With PBE+D3(BJ), we obtain for SnZrS4 (No. 10) a lattice constant a of 5.763 Å, a lattice constant b of 3.640 Å, a lattice constant c of 6.395 Å, a density of 4.189 g/cm³, a mean distance to the nearest neighbour of 2.555 Å and a mean distance from Sn to its 6 nearest neighbours of 2.584 Å. With DFT-PBE, we obtain for a substitutional Ge impurity at the Si site (Ge(Si)) (site 2 of 2) in α-silicon nitride (1/12 substitution) a lattice constant a of 7.854 Å, a lattice constant c of 5.685 Å, a mean distance from the doped site to its 4 nearest neighbours of 1.836 Å and a change in volume per atom of 1.569 %. Calculations on Ga8Se7S (No. 1) with PBE+D3(BJ) yield a lattice constant a of 3.762 Å, a lattice constant b of 6.507 Å and a lattice constant c of 16.26 Å. With DFT (LDA), we obtain for a substitutional B impurity at the N site (B(N)) (next to 3 Mo and 3 Ti) in TiMo3N4 (No. 164) (biaxial ε∥ = +2% on (0001), 6.25% B) a lattice constant a of 2.867 Å, a lattice constant c of 11.02 Å, a mean distance from the doped site to its 6 nearest neighbours of 2.176 Å and a change in volume per atom of 0.396 %.